monoclinic MoO2I2 (Cc, #9), in the MoO2Br2 lattice by rVV10 -> lowest optical phonon at the zone centre (negative if imaginary) 49.37 cm⁻¹
CsKZnSiTe4 (I222) by PET-OMat-S+D3(BJ) (machine-learned potential) -> transverse speed of sound in a polycrystal 1.517 km/s, elastic Debye temperature 156.3 K
hexagonal Ti4CuGaN2 (titanium copper gallium nitride) (P-6m2, #187) by PET-OMat-S (machine-learned potential) (remark: without LO-TO splitting) -> top optical phonon 597 cm⁻¹
rhombohedral In4BSb5 (R3m, #160) by r2SCAN -> elastic constant C33 102.0 GPa, elastic constant C44 21.47 GPa, Poisson's ratio (Hill average) 0.305, Vickers hardness (empirical estimate) 3.218 GPa, longitudinal speed of sound in a polycrystal 3.679 km/s, transverse speed of sound in a polycrystal 1.948 km/s
tetragonal YCu5As (yttrium copper arsenide) (P4/mmm, #123) by r2SCAN -> density of states within about 0.2 eV of the Fermi level 0.407 states/eV per atom
Ca2MnTeO6 (Fm-3m) by HSE06 (remark: not the ground state) -> volume 12.5 Å³ per atom
tetragonal Hf2Ti2O (hafnium titanium oxide) (P4/mmm, #123) by PBEsol+DMFT -> largest lasting moment of a d shell in the paramagnet 0.143 μB, largest instantaneous moment of a d shell 1.601 μB, mass enhancement of the quasiparticles 1.131
orthorhombic Mg3ZnO4 (magnesium zinc oxide) (Imm2, #44) by rMS-RPBEl (remark: doubtful: it includes the strain energy of another functional's geometry) -> energy of formation -2.21 eV per atom
tetragonal SnPb3SeTe3 (P4/mmm, #123), +2% equibiaxial strain in (001) by r2SCAN -> computed band gap 0.18 eV
BaAuIn3 (I4mm) by optPBE-vdW -> bulk modulus 42 GPa
tetragonal BaAgS2 (barium silver sulfide) (P4/mmm, #123) by PBEsol -> density of states within about 0.4 eV of the Fermi level 0.375 states/eV per atom, highest zone-centre vibration of the computed cell 308.5 cm⁻¹
HfCoGe (P4/nmm) by r2SCAN+rVV10 -> density of states within about 0.2 eV of the Fermi level 0.707 states/eV per atom
monoclinic intermetallic PtAl5 (C2/m, #12) by PBEsol -> volume 15.3 Å³ per atom
tetragonal CsRbLi2Se2 (cesium rubidium lithium selenide) (P4mm, #99) by PBEsol -> mean electron mass 0.26 electron masses
BaLaZnNbO6 (P1) by HSE06 -> lowest optical phonon at the zone centre (negative if imaginary) 99.21 cm⁻¹
cubic Ag3AsSe4 (P-43m, #215), under biaxial strain of -2.4% in the (111) plane, other dimensions fixed by HSE06 (remark: doubtful) -> computed band gap 0.35 eV
CsCl-type MnNi, -1.6% uniaxial deformation along [110] by HSE06 (remark: without LO-TO splitting) -> top optical phonon 266 cm⁻¹
triclinic AlSeCl7 (P1, #1), under an applied pressure of 6 GPa by r2SCAN+D3(BJ) -> computed smallest direct gap 3.239 eV
tetragonal Ca2MgNBi (P4/mmm, #123), in the Ca2MgNSb lattice by PET-OMat-S (machine-learned potential) (remark: without LO-TO splitting) -> top optical phonon 442 cm⁻¹
NaTlCdTe2 (C2/m) by TPSSh -> computed band gap 1.65 eV
Cu3AsS4 (P-43m), +0.8% biaxial strain in the (001) plane by rMS-RPBEl -> density of states within about 0.2 eV of the Fermi level 0.322 states/eV per atom, energy relative to the unstrained cell 0.455 meV/atom, mean in-plane stress, positive in tension 0.837 GPa
orthorhombic intermetallic Ti3CoIr2Al6 (Cmmm, #65) by PET-OMAD-S (machine-learned potential) -> volume 14.3 Å³ per atom
trigonal ZrMo2S3Te3 (P3m1, #156), in the Hf2ZrS3Te3 lattice by AM05+SOC -> density of states within about 0.2 eV of the Fermi level 0.815 states/eV per atom, largest spin moment on one atom 0.001 μB
tetragonal Sr2NbO4 (strontium niobium oxide) (I4/mmm, #139), -1% uniaxial deformation along [110] by PBEsol+DMFT -> largest lasting moment of a d shell in the paramagnet 0.371 μB, largest instantaneous moment of a d shell 1.493 μB, mass enhancement of the quasiparticles 1.409